{"compound": "CoSc2Mg2", "space_group": "I4/mmm", "method": "PET-OMat-S (machine-learned potential)", "incompressibility [GPa]": 52}
{"compound": "Ga2Ni4La2Ca", "space_group": "C2/m", "system": "manganese-on-nickel substitution (4-fold site), 1 in 12", "method": "HSE06", "density of electronic states g(E) within roughly 0.4 eV on either side of the Fermi level [states/eV per atom]": 0.460, "spin polarization near the Fermi level [%]": -1.76, "total spin moment per cell [μB]": 4.008, "largest local magnetic moment (spin contribution) [μB]": 4.275}
{"compound": "ordered PtS0.8Se0.6Te0.6", "space_group": "P1", "method": "r2SCAN+D3(BJ)", "density of electronic states g(E) within roughly 0.4 eV on either side of the Fermi level [states/eV per atom]": 0.225}
{"compound": "Sn3Mg4", "space_group": "Immm", "system": "(100) facet, 6.5 Å film", "method": "HSE06", "computed VBM–CBM gap [eV]": 0.00}
{"compound": "Ga3Sr2", "space_group": "Fdd2", "system": "(100) facet, 7.8 Å film", "method": "r²SCAN", "density of electronic states g(E) within roughly 0.2 eV on either side of the Fermi level [states/eV per atom]": 0.578}
{"compound": "Nb6CP2", "space_group": "C2/m", "system": "Ta substituting for Nb (14-fold site), 1 in 18", "method": "r2SCAN+SOC", "density of electronic states g(E) within roughly 0.4 eV on either side of the Fermi level [states/eV per atom]": 0.429}
{"compound": "Y5LaN6", "space_group": "C2/m", "system": "strontium-on-yttrium substitution (site 2 of 3), 1 in 20", "method": "PET-MAD-S 1.6 (machine-learned potential)", "substitutional energy [eV]": 2.46}
{"compound": "ordered SnSe0.25Te0.75", "space_group": "P2/c", "system": "neutral tin-on-selenium antisite, 32-atom cell, from the pure elements", "method": "PBEsol", "remark": "doubtful", "E_form [eV]": 1.34}
{"compound": "Ga6P5Sb", "space_group": "P3m1", "system": "neutral antimony monovacancy, 48-atom cell", "method": "WC", "remark": "doubtful", "total spin moment per cell [μB]": 0.993, "largest local magnetic moment (spin contribution) [μB]": 0.093}
{"compound": "CaIrAl5Ga", "space_group": "P4mm", "method": "SevenNet-0 (machine-learned potential)", "cell volume per atom [A^3/atom]": 19.3}
{"compound": "CuTaGe", "space_group": "Pnma", "system": "neutral tantalum-on-copper antisite, 24-atom cell", "method": "r²SCAN", "density of electronic states g(E) within roughly 0.4 eV on either side of the Fermi level [states/eV per atom]": 0.349}
{"compound": "dicobalt diphosphate", "space_group": "P2_1/c", "system": "(010) facet, 9.7 Å film", "method": "r²SCAN", "remark": "not the ground state", "E_surf [J/m2]": 0.68}
{"compound": "cadmium silicon diphosphide chalcopyrite", "system": "(110) facet, 18.0 Å film", "method": "r2SCAN+D4", "CBM depth below vacuum [eV]": 4.32}
{"compound": "Zn11CoMg", "space_group": "P-1", "system": "neutral zinc monovacancy (next to 2 Co and 8 Zn), 26-atom cell", "method": "v2-sregTM", "density of electronic states g(E) within roughly 0.4 eV on either side of the Fermi level [states/eV per atom]": 0.351}
{"compound": "Sc3As2", "space_group": "Pnma", "system": "(010) facet, 3.9 Å film", "method": "r²SCAN", "electron work function [eV]": 3.42}
{"compound": "Sn3Ru8FeSc6", "space_group": "Cm", "system": "close pair", "method": "PBEsol", "remark": "doubtful: the reference from which the result counts may be unsound", "pair interaction energy (negative = attractive) [eV]": -0.072}